Computed values

[vdW-DF-cx] Pd2PtGe2 [Cmc21], (010) surface, 6.8 Å film (remark: doubtful: it includes the strain energy of another functional's geometry): E_surf = 1.23 J/m2
[PET-MAD-S 1.6 (machine-learned potential)] Pd5Al2 [C2/c], (001) surface, 10.7 Å film: E_surf = 1.70 J/m2
[hybrid DFT (HSE06)] TaCu [P4/nmm], (001) surface, 15.1 Å film (remark: doubtful: it includes the strain energy of another functional's geometry): E_surf = 3.55 J/m2
[DFT (PBEsol)] In5As4Sb [Imm2], (100) slab, 6.6 Å film: E_surf = 0.55 J/m2
[DFT (r2SCAN)] ZrIr2Si [Cmcm], (001) surface, 6.9 Å film: E_surf = 2.91 J/m2
[rMS-RPBEl] Fe8Si [I4/mmm], (100) surface, 10.9 Å film (remark: doubtful: it includes the strain energy of another functional's geometry): E_surf = 2.41 J/m2
[HISS] Pb3CdSeTe3 [Cm], (010) slab, 4.4 Å film (remark: doubtful: it includes the strain energy of another functional's geometry): E_surf = 0.15 J/m2
[PET-OMat-S (machine-learned potential)] La2Se3 [R-3c], (0001) slab, 13.0 Å film: E_surf = 0.23 J/m2
[DFT (r2SCAN)] V3Ru2Ga2 [R-3m], (10-11) surface, 3.6 Å film: E_surf = 2.79 J/m2
[DFT (PBEsol)] HfSbTe [Immm], (100) slab, 9.6 Å film: E_surf = 1.22 J/m2
[hybrid DFT (HSE06)] Be3ZnO4 [I-42m], (100) slab, 4.0 Å film: E_surf = 2.92 J/m2
[hybrid DFT (HSE06)] LaFeIrSi2 [I-4m2], (100) slab, 12.2 Å film (remark: doubtful: it includes the strain energy of another functional's geometry): E_surf = 0.97 J/m2
[DFT (r2SCAN)] Pd5Ag2 [C2/c], (001) surface, 10.7 Å film: E_surf = 1.64 J/m2
[TM] CaAuAs [P6_3mc], (11-20) slab, 8.8 Å film (remark: doubtful: it includes the strain energy of another functional's geometry): E_surf = 0.95 J/m2
[DFT (PBEsol)] Y2RhSn [P2_1/m], (010) slab, 7.7 Å film: E_surf = 1.30 J/m2
[DFT (r2SCAN)] Ba2UCuO6 [I4/m], (100) slab, 11.4 Å film: E_surf = 1.02 J/m2
[HISS] CrAu8Ag2 [P-1], (010) surface, 9.8 Å film (remark: not the ground state; doubtful: it includes the strain energy of another functional's geometry): E_surf = 1.08 J/m2
[optPBE-vdW] LaYGa2 [P4/mmm], (110) slab, 10.2 Å film (remark: doubtful: it includes the strain energy of another functional's geometry): E_surf = 1.02 J/m2
[TM] SrAu2AgAl2 [P-3m1], (10-10) slab, 11.5 Å film (remark: doubtful: it includes the strain energy of another functional's geometry): E_surf = 1.46 J/m2
[hybrid DFT (HSE06)] Mg8Ag6Sn [R-3], (10-11) slab, 12.8 Å film (remark: doubtful: it includes the strain energy of another functional's geometry): E_surf = 0.88 J/m2
[PET-MAD-S 1.6 (machine-learned potential)] WHg2TlF6 [Immm], (001) slab, 9.7 Å film: E_surf = 0.08 J/m2
[DFT (r2SCAN)] Pb3Sn2SeTe4 [Imm2], (100) slab, 4.5 Å film: E_surf = 0.20 J/m2
[r²SCAN+SOC] Cd2Zn3S4Se [Imm2], (010) slab, 7.9 Å film (remark: doubtful: it includes the strain energy of another functional's geometry): E_surf = 0.46 J/m2
[DFT (r2SCAN)] ScRhCoSi2 [I-4m2], (100) slab, 3.8 Å film: E_surf = 2.13 J/m2
[LDA+SOC] URuB4 [Cmmm], (010) surface, 14.0 Å film (remark: doubtful: it includes the strain energy of another functional's geometry): E_surf = 3.31 J/m2
[SOGGA] InGaSe3 [Cc], (010) surface, 6.0 Å film (remark: doubtful: it includes the strain energy of another functional's geometry): E_surf = 0.27 J/m2
[DFT (PBEsol)] Nb4MoGe3 [I4/mcm], (101) slab, 9.0 Å film: E_surf = 2.14 J/m2
[HSEsol+SOC] BaHOBr [Pnma], (010) slab, 8.6 Å film (remark: doubtful: it includes the strain energy of another functional's geometry): E_surf = 0.26 J/m2
[PET-OMat-S (machine-learned potential)] HfIrCoAl [F-43m], (110) slab, 8.7 Å film: E_surf = 1.83 J/m2
[DFT-LDA] ScZr2Zn5 [I4/mmm], (100) slab, 8.9 Å film (remark: doubtful: it includes the strain energy of another functional's geometry): E_surf = 1.97 J/m2
[BEEF-vdW] CaTiF6 [Fm-3m], (001) slab, 12.3 Å film (remark: doubtful: it includes the strain energy of another functional's geometry): E_surf = 0.33 J/m2
[hybrid DFT (HSE06)] K2HgTe2 [C2/m], (010) surface, 14.1 Å film: E_surf = 0.10 J/m2